Simulation summary

| formula | symmetry | theory | surface energy [J/m2] |
|---|---|---|---|
| (10-10) Cs₂PtHg surface | P-3m1, #164 | r²SCAN | 0.2 |